First-principles data

Compound & Space group & Case & Theory & Result \\
\hline
La$_{2}$OsRu$_{2}$Ni & C2/m, monoclinic & - & MACE-MPA-0 (machine-learned potential) & G$_{Hill}$ 32.26 GPa; Young's modulus (Voigt–Reuss–Hill average) 90.05 GPa; Poisson's ratio ν$_{H}$ in the Hill approximation 0.396; longitudinal sound speed in the polycrystalline material 4.153 km/s; transverse sound velocity v$_{t}$ of the polycrystalline aggregate 1.727 km/s; θ$_{D}$ from elastic constants 219.3 K \\
Ir$_{5}$Pd & Cmmm, orthorhombic & - & SevenNet-l3i5 (machine-learned potential) & G$_{Hill}$ 101.6 GPa; Young's modulus (Voigt–Reuss–Hill average) 275.0 GPa; Poisson's ratio ν$_{H}$ in the Hill approximation 0.353; longitudinal sound speed in the polycrystalline material 4.722 km/s; transverse sound velocity v$_{t}$ of the polycrystalline aggregate 2.247 km/s; θ$_{D}$ from elastic constants 307.3 K \\
Ca$_{3}$Ag$_{3}$BiP$_{2}$ & P$\bar{6}$, hexagonal & - & PET-MAD-S 1.6 (machine-learned potential) & G$_{Hill}$ 34.54 GPa; Young's modulus (Voigt–Reuss–Hill average) 86.68 GPa; C11 102.5 GPa; C12 39.13 GPa; C13 35.01 GPa; C33 106.8 GPa \\
CaF6Si & R-3 & - & PET-MAD-S 1.6 (machine-learned potential) & G$_{Hill}$ 19.74 GPa; Young's modulus (Voigt–Reuss–Hill average) 39.90 GPa; C11 38.11 GPa; C12 -16.16 GPa; C13 12.80 GPa; C33 51.47 GPa \\
MoFeIrSi & R3m, rhombohedral & - & PET-OMat-S (machine-learned potential) & G$_{Hill}$ 85.69 GPa; Young's modulus (Voigt–Reuss–Hill average) 227.3 GPa; C11 338.5 GPa; C12 161.9 GPa; C13 153.9 GPa; C33 343.4 GPa \\
Pt$_{5}$ZnAl$_{2}$ & Cmmm, orthorhombic & - & PET-OMat-S (machine-learned potential) & G$_{Hill}$ 81.57 GPa; Young's modulus (Voigt–Reuss–Hill average) 214.8 GPa; Poisson's ratio ν$_{H}$ in the Hill approximation 0.317; longitudinal sound speed in the polycrystalline material 4.457 km/s; transverse sound velocity v$_{t}$ of the polycrystalline aggregate 2.307 km/s; θ$_{D}$ from elastic constants 313.0 K \\
Ba$_{2}$AuO$_{2}$I & R$\bar{3}$m, rhombohedral & - & MACE-MPA-0 (machine-learned potential) & G$_{Hill}$ 12.60 GPa; Young's modulus (Voigt–Reuss–Hill average) 34.14 GPa; C11 57.13 GPa; C12 31.76 GPa; C13 26.40 GPa; C33 69.03 GPa \\
TiNi3 & P21/m & - & MEAM (force field) & G$_{Hill}$ 72.00 GPa; Young's modulus (Voigt–Reuss–Hill average) 185.7 GPa; energy per atom referenced to the I4/mmm structure -21.95 meV atom⁻¹; Poisson's ratio ν$_{H}$ in the Hill approximation 0.289; longitudinal sound speed in the polycrystalline material 5.619 km/s; transverse sound velocity v$_{t}$ of the polycrystalline aggregate 3.059 km/s \\
Rh$_{5}$Ni$_{3}$ & Cmmm, orthorhombic & - & MACE-MPA-0 (machine-learned potential) & G$_{Hill}$ 106.4 GPa; Young's modulus (Voigt–Reuss–Hill average) 277.0 GPa; Poisson's ratio ν$_{H}$ in the Hill approximation 0.301; longitudinal sound speed in the polycrystalline material 5.868 km/s; transverse sound velocity v$_{t}$ of the polycrystalline aggregate 3.129 km/s; θ$_{D}$ from elastic constants 440.5 K \\
Fe$_{3}$Mn$_{2}$Ni$_{5}$ & P3m1, trigonal & - & MACE-MPA-0 (machine-learned potential) & G$_{Hill}$ 77.39 GPa; Young's modulus (Voigt–Reuss–Hill average) 202.1 GPa; C11 283.2 GPa; C12 133.7 GPa; C13 95.41 GPa; C33 346.9 GPa \\
Mg$_{4}$Cu$_{2}$S$_{5}$O & C2/m, monoclinic & - & SevenNet-0 (machine-learned potential) & G$_{Hill}$ 18.21 GPa; Young's modulus (Voigt–Reuss–Hill average) 49.65 GPa; Poisson's ratio ν$_{H}$ in the Hill approximation 0.364; longitudinal sound speed in the polycrystalline material 5.061 km/s; transverse sound velocity v$_{t}$ of the polycrystalline aggregate 2.343 km/s; θ$_{D}$ from elastic constants 307.3 K \\
SrAl$_{2}$As$_{2}$ & R$\bar{3}$m, rhombohedral & - & SevenNet-l3i5 (machine-learned potential) & G$_{Hill}$ 25.00 GPa; Young's modulus (Voigt–Reuss–Hill average) 64.70 GPa; C11 99.28 GPa; C12 35.07 GPa; C13 32.07 GPa; C33 77.89 GPa \\
Fr$_{2}$HfH$_{6}$ & P$\bar{3}$m1, trigonal & - & DFT (PBEsol) & G$_{Hill}$ 9.49 GPa; Young's modulus (Voigt–Reuss–Hill average) 23.44 GPa; C11 31.96 GPa; C12 11.03 GPa; C13 8.93 GPa \\
TaVW$_{6}$ & Cmmm, orthorhombic & - & DFT (r2SCAN) & G$_{Hill}$ 123.1 GPa; Young's modulus (Voigt–Reuss–Hill average) 323.4 GPa; Poisson's ratio ν$_{H}$ in the Hill approximation 0.314; longitudinal sound speed in the polycrystalline material 5.081 km/s; transverse sound velocity v$_{t}$ of the polycrystalline aggregate 2.647 km/s; θ$_{D}$ from elastic constants 351.6 K \\
BiAlCl$_{6}$ & R$\bar{3}$, rhombohedral & - & DFT (PBEsol) & G$_{Hill}$ 19.01 GPa; Young's modulus (Voigt–Reuss–Hill average) 46.61 GPa; C11 49.36 GPa; C12 8.33 GPa; C13 21.47 GPa \\
LaLi$_{2}$BiS$_{4}$ & P2/m, monoclinic & - & MACE-MPA-0 (machine-learned potential) & G$_{Hill}$ 19.06 GPa; Young's modulus (Voigt–Reuss–Hill average) 49.80 GPa; Poisson's ratio ν$_{H}$ in the Hill approximation 0.307; longitudinal sound speed in the polycrystalline material 3.889 km/s; transverse sound velocity v$_{t}$ of the polycrystalline aggregate 2.053 km/s; θ$_{D}$ from elastic constants 242.1 K \\
Sr$_{2}$PdH$_{4}$ & I4/mmm, tetragonal & on the lattice of Ca2PdH4 & SOGGA11 & G$_{Hill}$ 31.69 GPa; Young's modulus (Voigt–Reuss–Hill average) 81.83 GPa; C11 108.6 GPa; C12 44.95 GPa; C13 46.36 GPa \\
ScAgLiAl & F-43m & - & MACE-MPA-0 (machine-learned potential) & G$_{Hill}$ 38.45 GPa; Young's modulus (Voigt–Reuss–Hill average) 97.51 GPa; C11 95.59 GPa; C12 57.33 GPa; C44 61.15 GPa; Poisson's ratio ν$_{H}$ in the Hill approximation 0.268 \\
Ba$_{2}$Zn$_{2}$Pb & C2/c, monoclinic & - & PET-OMAD-S (machine-learned potential) & G$_{Hill}$ 12.74 GPa; Young's modulus (Voigt–Reuss–Hill average) 33.10 GPa; Poisson's ratio ν$_{H}$ in the Hill approximation 0.300; longitudinal sound speed in the polycrystalline material 2.572 km/s; transverse sound velocity v$_{t}$ of the polycrystalline aggregate 1.375 km/s; θ$_{D}$ from elastic constants 146.8 K \\
TiCo$_{4}$Pt & F$\bar{4}$3m, cubic & - & EAM (force field) & G$_{Hill}$ 74.65 GPa; Young's modulus (Voigt–Reuss–Hill average) 199.7 GPa; C11 282.5 GPa; C12 166.4 GPa; C44 88.36 GPa; Poisson's ratio ν$_{H}$ in the Hill approximation 0.338 \\
FeCo$_{3}$Au$_{3}$ & R3m, rhombohedral & - & MACE-MPA-0 (machine-learned potential) & G$_{Hill}$ 49.87 GPa; Young's modulus (Voigt–Reuss–Hill average) 134.9 GPa; C11 230.3 GPa; C12 135.2 GPa; C13 101.4 GPa; C33 235.6 GPa \\
MoCr$_{7}$ & I4/mmm, tetragonal & at 6 GPa & MACE-MPA-0 (machine-learned potential) & G$_{Hill}$ 116.0 GPa; Young's modulus (Voigt–Reuss–Hill average) 302.4 GPa; C11 404.4 GPa; C12 224.5 GPa; C13 140.7 GPa; C33 478.2 GPa \\
NaGaSb & C2/m, monoclinic & - & DFT (PBEsol) & G$_{Hill}$ 8.14 GPa; Young's modulus (Voigt–Reuss–Hill average) 22.27 GPa; Poisson's ratio ν$_{H}$ in the Hill approximation 0.368; longitudinal sound speed in the polycrystalline material 3.018 km/s; transverse sound velocity v$_{t}$ of the polycrystalline aggregate 1.379 km/s; θ$_{D}$ from elastic constants 152.9 K \\
Cs$_{3}$CrO$_{8}$ & I$\bar{4}$2m, tetragonal & - & SevenNet-0+D3(BJ) (machine-learned potential) & G$_{Hill}$ 8.47 GPa; Young's modulus (Voigt–Reuss–Hill average) 22.91 GPa; C11 43.74 GPa; C12 24.61 GPa; C13 16.46 GPa; C33 34.25 GPa \\